DFT results

compound; space group; method; result
orthorhombic lithium gallium telluride; Pna2_1; r2SCAN+rVV10; K0 31 GPa
tetragonal TiWAl2 (101); I4/mmm; r2SCAN; surface energy γ 2.23 J m-2